Compound  Functional  r2SCAN electron mean free path at 300 K [nm]
D023 InPd3  phonons alone in r2SCAN, at 300 K  38.1